hydroxylated bixbyite In2O3(111), with 3.4 bridging OH per nm², reaction O-H* + O-Sn(NMe2)3* → (O)2Sn(NMe2)2* + HNMe2 (later ligand exchange; following O-H* + Sn(NMe2)4 → O-Sn(NMe2)3* + HNMe2; the grafted Sn is bonded to one O of the surface), 1.78 nm² cell by r2SCAN+rVV10 (remark: the saddle covers only a later part of the step) → ZPVE correction to the activation barrier 0.04 eV
β-Si3N4(0001) with 6.0 surface NH2 and 6.0 surface NH species per square nanometre, reaction N-SiH(NMe2)2* + N2H4 → N-SiH(NMe2)(NHNH2)* + HNMe2 (co-reactant's ligand exchange; following N-H* + SiH(NMe2)3 → N-SiH(NMe2)2* + HNMe2; the grafted Si is bonded to one NH of the surface), 1.50 nm² cell by r2SCAN+rVV10 → zero-point vibrational contribution to the activation energy out of the adsorbed precursor state -0.10 eV, ZPE correction to the transition state energy, referenced to the separated reactants -0.04 eV, ZPE(adsorbed state before reaction) − ZPE(separated reactants) 0.05 eV, zero-point energy correction to the reaction energy from the separated reactants to the separated products 0.01 eV
W(110) with its terrace covered by 0.9 Cl per nm², etch step *W + *Cl → WCl(g) (the W is an adatom, and takes Cl from the terrace), 1.13 nm² cell by r2SCAN+rVV10 → zero-point vibrational energy correction to the activation barrier -0.02 eV
clean Si(001)-2×1, reaction H2O(g) → OH* + H* (dissociative adsorption; OH goes to the Si atom and H to the Ge atom) at the two atoms of one dimer (bare Si and bare Ge), 2.36 nm² cell by r2SCAN+rVV10 → zero-point vibrational contribution to the activation energy out of the adsorbed precursor state -0.16 eV, ZPE correction to the transition state energy, referenced to the separated reactants -0.05 eV, ZPE(adsorbed state before reaction) − ZPE(separated reactants) 0.11 eV, zero-point correction to ΔE_rxn, from the separated reactants to the product 0.01 eV
otherwise H-covered silicon(001)-2×1, strained by −3.0% in-plane, reaction Cl* + H* → HCl(g) (recombinative desorption; both atoms leave one Si atom) with both atoms from the first of two neighbouring top atoms that aren't dimerised (SiH-Cl and SiH-H), 2.22 nm² cell by r2SCAN+rVV10 → ZPVE correction to the activation barrier -0.12 eV, ZPE contribution to the reaction energy, taken to the separated products -0.08 eV
bare Cu(111), reaction Cl* + SiMe3* → SiMe3Cl (ligand's removal by a reducing agent's fragment; following SiMe3Cl → SiMe3* + Cl*; the grafted Si is bonded to three Cu of the surface), 0.88 nm² cell by r2SCAN+rVV10 → ZPVE correction to the activation barrier 0.00 eV, ZPE contribution to the reaction energy, taken to the separated products 0.01 eV
OH-terminated amorphous SiO2 (4.1 OH/nm²), reaction O-H* + O-InMe2* → (O)2InMe* + CH4 (later ligand exchange; following O-H* + InMe3 → O-InMe2* + CH4; the grafted In is bonded to one O of the surface), 1.45 nm² cell by r2SCAN+rVV10 (remark: one patch of a glass that a learned potential made) → ZPVE correction to the activation barrier -0.17 eV, ZPE contribution to the reaction energy, taken to the separated products -0.05 eV
fluorinated α-Al2O3(0001), with 15.3 F per nm², ligand transfer F* + Al(CH3)3 → CH3* + AlF(CH3)2, which hands CH3 to a top Al atom (originally bonded to 3 O and 3 F), 1.37 nm² cell by r2SCAN+rVV10 → ZPE correction to Ea (from the adsorbed state) -0.01 eV, ZPE correction to the transition-state energy (vs. separated reactants) 0.00 eV, ZPE correction to E_ads before reaction 0.01 eV
clean AlAs (110) facet, reaction Al(CH3)3(g) → Al(CH3)2* + CH3* (dissociative adsorption; Al(CH3)2 goes to the As atom and CH3 to the Al atom) at two bonded surface atoms (bare Al and bare As), 1.36 nm² cell by r2SCAN+rVV10 → zero-point vibrational contribution to the activation energy out of the adsorbed precursor state -0.03 eV, ZPE correction to the transition state energy, referenced to the separated reactants 0.05 eV, ZPE(adsorbed state before reaction) − ZPE(separated reactants) 0.08 eV, zero-point correction to ΔE_rxn, from the separated reactants to the product 0.05 eV
H-precovered GaN(0001), reaction site excepted, reaction GaCl(g) + NH2* → NH(GaHCl)* (insertion in a surface bond) at a surface Ga atom, H on three top atoms in four, a neighbouring Ga bears H, 1.05 nm² cell by r2SCAN+rVV10 (remark: the surface rearranged as it relaxed) → zero-point vibrational contribution to the activation energy out of the adsorbed precursor state -0.19 eV, ZPE correction to the transition state energy, referenced to the separated reactants -0.14 eV, ZPE(adsorbed state before reaction) − ZPE(separated reactants) 0.04 eV, zero-point correction to ΔE_rxn, from the separated reactants to the product -0.10 eV
bare a-HfO2, etch step *OH + *OH → *O + H2O(g) (H2O forming from OH and a neighbouring OH; once the site has reacted with 2 HBr), 1.19 nm² cell by r2SCAN+rVV10 (remark: one patch of a glass that a learned potential made; the initial surface may have a lower form) → zero-point vibrational energy correction to the activation barrier -0.12 eV, ΔE_ZPE for the reaction to the separated products -0.11 eV
unpassivated, adsorbate-free Ge(001) surface, 2×1, reaction B (second layer) + Ge (top layer) → B (top layer) + Ge (second layer) (direct exchange between the top two layers; the two bonded atoms swap places directly, with no adatom or vacancy to help), 2.56 nm² cell by r2SCAN+rVV10 (remark: a bare dimer is flat rather than buckled in some state) → ZPVE correction to the activation barrier -0.04 eV, ZPE contribution to the reaction energy ΔE 0.01 eV
fluorinated monoclinic ZrO2(-111), with 18.0 F per nm², ligand transfer F* + Hhfac → hfac* + HF, which hands hfac to a top Zr atom (originally bonded to 5 F and 3 O), 1.33 nm² cell by r2SCAN+rVV10 (remark: the starting site has a lower form; the surface is metastable, as it has a lower form) → ZPE correction to Ea (from the adsorbed state) -0.06 eV, ZPE correction to the transition-state energy (vs. separated reactants) -0.03 eV, ZPE correction to E_ads before reaction 0.02 eV, zero-point energy correction to the reaction energy, from separated reactants to separated products -0.08 eV
OH/4H-SiC(0001) (1 OH per surface Si site), etch step (*C)3Si(OH) + HF(g) + H2O(g) → (*C)2SiF(OH) + *CH + H2O(g) (HF breaking the Si-C back bond, with H2O as the proton's relay), 0.98 nm² cell by r2SCAN+rVV10 (remark: on the hexagonally stacked one of this polytype's two terraces) → barrier ZPE correction (referenced to the adsorbed initial state) -0.07 eV, zero-point energy correction to the TS energy with respect to the isolated reactants 0.11 eV, ZPE contribution to E_coads of both molecules before reaction 0.18 eV, zero-point energy correction to the reaction energy from separated reactants to separated products 0.12 eV
otherwise H-covered Ge(110), reaction CH3* + H* → CH4(g) (recombinative desorption) at two bonded surface atoms (Ge-CH3 and Ge-H), 1.36 nm² cell by r2SCAN+rVV10 (remark: the surface rearranged as it relaxed) → ZPVE correction to the activation barrier -0.09 eV, ZPE contribution to the reaction energy, taken to the separated products 0.02 eV
clean Si(001)-2×1 with +3.0% in-plane biaxial strain, reaction Al (adatom) + Si (top layer) → Al (top layer) + Si (adatom) (an adatom's exchange into the top layer), 2.51 nm² cell by r2SCAN+rVV10 (remark: a bare dimer is flat rather than buckled in some state; its electronic state is in doubt; on this stretched face a flat dimer may be lower) → ZPVE correction to the activation barrier -0.02 eV, ZPE contribution to the reaction energy ΔE 0.01 eV